First-principles data

## tetragonal Ba4RbO4 (I4/m, No. 87)
a learned potential, quasi-harmonic to first order, on a structure that the potential relaxed and DFT didn't results
average linear thermal expansion coefficient at 300 K (machine-learning potential): 15.5 ×10⁻⁶ K⁻¹
Grüneisen parameter γ at 300 K (MLIP): 1.39
MLIP-predicted isochoric thermal pressure coefficient at 300 K: 2.21 MPa/K
MLIP-predicted coefficient of thermal expansion αa at 300 K: 19.2 ×10⁻⁶ K⁻¹
b-axis CTE at 300 K (ML potential): 19.2 ×10⁻⁶ K⁻¹
MLIP-predicted c-axis CTE at 300 K: 8.3 ×10⁻⁶ K⁻¹